First-principles data

cubic IrAg₇ (Fm3̄m), (001)-plane biaxial strain: +1.5% by r2SCAN meta-GGA => calculated density 11.67 g/cm³, average nearest-neighbor distance 2.861 Å, shortest Ir nearest-neighbour distance 2.861 Å, longest Ir–X distance (X = first-shell neighbor) 2.914 Å, lattice strain perpendicular to the (001) planes -2.220 %
trigonal Rh₄S₃OCl₄ (P3m1) by rVV10 => calculated density 4.918 g/cm³, average nearest-neighbor distance 2.302 Å, cell length a 6.763 Å, c-axis length 5.674 Å, mean distance between the Rh site and its first-shell neighbors 2.371 Å
tetragonal KN₃ (P4/mmm) by HSE06 hybrid DFT => calculated density 1.885 g/cm³, average nearest-neighbor distance 1.629 Å, cell length a 3.617 Å, c-axis length 5.461 Å, mean distance d_avg of the 8 nearest atoms from the K site 2.994 Å; vs observed: KN3 (body-centred tetragonal, I4/mcm): density = 2.04 g/cm³
orthorhombic LaSc₂InN₄ (Pmmm) by r2SCAN meta-GGA => calculated density 6.083 g/cm³, average nearest-neighbor distance 2.321 Å, cell length a 3.342 Å, b-axis lattice constant 4.898 Å, c-axis length 6.663 Å, mean distance d_avg of the 6 nearest atoms from the La site 2.453 Å
tetragonal Ti₂NbBi (P4/mmm) by r2SCAN meta-GGA => calculated density 8.717 g/cm³, average nearest-neighbor distance 2.885 Å, cell length a 3.524 Å, c-axis length 6.100 Å, mean distance d_avg of the 10 nearest atoms from the Nb site 2.906 Å
tetragonal Hf₄Cr (I4/m) by DFT (PBEsol) => calculated density 13.19 g/cm³, average nearest-neighbor distance 2.716 Å, cell length a 7.686 Å, c-axis length 3.265 Å, mean distance d_avg of the 8 nearest atoms from the Cr site 2.716 Å
trigonal Ti₃TaGe₂ (P3̄m1) by r2SCAN meta-GGA => calculated density 8.221 g/cm³, average nearest-neighbor distance 2.642 Å, cell length a 4.496 Å, c-axis length 5.420 Å, mean distance d_avg of the 11 nearest atoms from the Ge site 2.802 Å
tetragonal Cu₂ZnSnSe₄ (I4̄2m) by DFT (PBEsol) => calculated density 5.730 g/cm³, average nearest-neighbor distance 2.420 Å, cell length a 5.666 Å, c-axis length 11.32 Å, mean distance d_avg of the 4 nearest atoms from the Sn site 2.593 Å; vs observed: density = 5.67 g/cm³ (stannite, 298 K), a = 5.681, c = 11.34 Å (stannite, 300 K)
tetragonal Pb₄ZnS₅ (I4̄m2) by r2SCAN meta-GGA => calculated density 5.557 g/cm³, average nearest-neighbor distance 2.712 Å, cell length a 4.294 Å, c-axis length 34.18 Å, mean distance d_avg of the 4 nearest atoms from the Pb site 2.839 Å
trigonal NbWTiC₃ (P3m1) by r2SCAN meta-GGA => calculated density 7.494 g/cm³, average nearest-neighbor distance 2.021 Å, cell length a 3.348 Å, c-axis length 8.230 Å, mean distance d_avg of the 4 nearest atoms from the Ti site 2.052 Å
tetragonal AgHf₂Ti (P4/mmm) by r2SCAN meta-GGA => calculated density 10.90 g/cm³, average nearest-neighbor distance 2.981 Å, cell length a 3.097 Å, c-axis length 8.145 Å, mean distance d_avg of the 12 nearest atoms from the Ag site 3.039 Å
Mg3Zn4S7 (R3m) by r2SCAN meta-GGA => calculated density 3.179 g/cm³, average nearest-neighbor distance 2.364 Å, cell length a 3.886 Å, c-axis length 66.96 Å, mean distance d_avg of the 4 nearest atoms from the S site 2.384 Å